Calculated properties

r²SCAN+rVV10 gives Y3RuI3 [P21/m] a compression modulus of 31 GPa.
r2SCAN gives Ag1 Cu1 La3 [Cmcm, #63] a compression modulus of 41 GPa.
r2SCAN predicts that YNiAl5 [P4/mmm] has a compression modulus of 97 GPa.
r2SCAN gives Ca3 Zn11 [Immm, #71] a compression modulus of 63 GPa.
r2SCAN predicts that Al2 Ge2 O8 Sr1 [P-3, #147] has a compression modulus of 91 GPa.
r2SCAN gives barium oxalate [P-1, #2] a compression modulus of 37 GPa.
r2SCAN predicts that Cu2 Ir1 Sr1 [R-3m, #166] has a compression modulus of 83 GPa.
r²SCAN+rVV10 gives Ba1 Bi1 K1 [P6₃/mmc, #194] a compression modulus of 23 GPa.